Calculated properties

Compound & Space group & Method & Lowest optical phonon at the zone centre (negative if imaginary) [cm⁻¹] \\
\hline
MgBe2SeS2 & Cc & hybrid DFT (HSE06) & 94.78 \\